PBE run on Ag₃Sn(100) surface in #59, thickness t = 4.8 Å (remark: doubtful: it includes the strain energy of another functional's geometry) finished: surface energy = 0.5 J/m²
PBEsol run on Al₃AsP₂(112̄0) surface in #156, thickness t = 9.8 Å finished: IP = 5.6 eV
PBEsol run on Al₄CuPt(100) surface in #97, thickness t = 9.1 Å finished: surface energy = 1.5 J/m²
PBEsol run on SnBi in Imm2, under +2.4% of biaxial strain in the (100) plane finished: lattice parameter a = 5.843 Å, b-axis lattice constant = 6.233 Å, lattice constant c = 3.314 Å